First-principles data

r2SCAN meta-GGA predicts that a Zn atom (neighbours O at 1.89, 1.89 and 1.91 Å; nearest metal Ga at 2.99 Å; 2.59 Å from the defect) at an O vacancy (charge +2; the missing O was bonded to 2 In and 1 Zn; nearest metals In at 2.2 Å, In at 2.4 Å, Zn at 2.6 Å, Zn at 3.7 Å and Zn at 3.7 Å) in InGaZnO4 in a low-density amorphous state at 5.53 g/cm³ (remark: such values missed their lab check; a learned potential made the glass) has a zinc-67 quadrupolar coupling C_Q of 53.8 MHz and an EFG asymmetry parameter η of 0.03.